Calculated properties

formula, system, method, remark, reaction energy ΔEr (EFS − EIS) [eV]
"near-interface trivalent germanium (two Ge back bonds, one O back bond), HfO2 on Ge(001)", "0.4 Å into the Ge from interface 2, the lower (001) face of Ge against HfO2, total charge -1, reaction: Ge-H + H in a bond of the channel → bare Ge + H2", hybrid DFT (HSE06), one path at one site in one model; the bonds that change differ from those named; may include a change elsewhere in the stack; the reactants have a lower arrangement; the products have a lower arrangement; not checked against measurements, -0.61
a Si dangling bond (backed by three C) near the interface of Al2O3 on 4H-SiC(0001), "0.8 Å into the 4H-SiC from interface 1, the Si face, (0001), of 4H-SiC against Al2O3, total charge 0, reaction: Si• + HCl → Si-Cl + H", RPBE, "one path at one site in one model; the start was held apart, and is no minimum; the path dips below its end; not checked against measurements", -0.60